crystal & system & functional & remark & share of surface-reflected electrons that conserve k∥ & proportion of electrons scattered into another band on reflection \\
\hline
hcp Ru(10-10) with 7.6 nm⁻² of H, randomly deposited and then annealed & mean of 2 samples, cut with its top layer 0.78 Å above the next, 92 Å² surface cell & DFT (r2SCAN) & not checked against measurements; the samples are probably one ordered structure & 0.81 & 0.58 \\
Si-terminated fluorite NiSi2(111) roughened by 0.75 monolayer of its own atoms on random lattice sites & mean over 2 realizations, cleaved with the outermost layer 0.78 Å above the underlying (Ni) layer, in-plane cell area 151 Å² & DFT (r2SCAN) & not checked against measurements & 0.60 & 0.33 \\
SiC/Ir(100) interface with fcc Ir and a thin melt-quenched SiC layer & layer coverage 44 nm⁻², mean over 2 configurations, surface supercell area 118 Å² & DFT (r2SCAN) & not checked against measurements; a learned potential made the layer & 0.45 & 0.38 \\
fcc Ir(111) with 12.7 × 10¹⁴ O atoms/cm², randomly deposited and annealed & average of 2 samples, 102 Å² surface supercell & DFT (r2SCAN) & not checked against measurements; some of the deposited atoms didn't stay & 0.16 & 0.49 \\
hcp Ru(0001) under a thin melt-quenched TaN layer & layer of 43 atoms per nm², mean of 2 samples, 101 Å² surface cell & DFT (r2SCAN) & not checked against measurements; a learned potential made the layer & 0.30 & 0.55 \\
single Ta atom adsorbed on the fcc Cu(100) surface in each periodic cell & surface cell area 102 Å² & DFT (r2SCAN) & not checked against measurements & 0.31 & 0.00 \\
(110) surface of fluorite CoSi$_2$ with one H adatom per cell & surface cell area 120 Å² & DFT (r2SCAN) & not checked against measurements; the bare face reconstructs in this cell & 0.78 & 0.36 \\
RhAl(110) surface (CsCl prototype) with one nitrogen adatom per simulation cell & surface cell area 100 Å² & DFT (r2SCAN) & not checked against measurements; a wider cell would probably scatter more & 0.81 & 0.13 \\